Computed values

crystal	space group	case	method	remark	top zone-centre optical mode [1/cm]
DyMg	Pm3̄m	-	GGA-PBEsol	without LO-TO splitting	214
B2 SiRu	-	(001) biaxial strain, ε = +1.6%	GGA-PBEsol	without LO-TO splitting	221
MoSSe	-	sheet	GFN1-xTB (tight binding)	without LO-TO splitting	377
BiSn	I4̄m2	-	GGA-PBEsol	without LO-TO splitting	91